First-principles data

low-density amorphous structure of InGaZnO$_{4}$ at 5.24 grams per cubic centimetre, Zn atom (bonded to 3 O and 1 H; to 4 O without the defect; 1.82 Å from the defect) at an O vacancy holding one H (charge -1; as H on metal; the missing O was bonded to 2 In, 1 Ga and 1 Zn; nearest metals Zn at 1.8 Å, Ga at 1.9 Å, In at 2.0 Å, In at 2.6 Å and In at 3.8 Å) by r2SCAN (remark: not checked against measurements; a learned potential made the glass; it may ionize in a larger cell; metals trap two of the electrons, and in HSE06 such forms are almost never as stable as charge +1; without the cell's charged background, about 0.2 eV higher per unit of positive charge; with the core hole its sign may differ) → initial-state Zn 1s binding energy relative to the average for zinc in the defect-free film 0.83 eV, initial-state ΔBE(Zn 1s) vs. the same atom without the defect 0.19 eV